{"compound": "MgAuAl", "space_group": "P-62m", "method": "r2SCAN", "net magnetic moment μ [Bohr magnetons per atom]": 0.0}
{"compound": "Bi2 Li4 Na1 Pt2", "space_group": "P3m1, #156", "method": "r2SCAN", "net magnetic moment μ [Bohr magnetons per atom]": 0.0}
{"compound": "W2O5Cl2", "space_group": "C2/c", "method": "r2SCAN+rVV10", "net magnetic moment μ [Bohr magnetons per atom]": 0.0}
{"compound": "Be3 Mn2 Si1", "space_group": "P6_3/mmc, #194", "method": "r2SCAN", "net magnetic moment μ [Bohr magnetons per atom]": 0.7}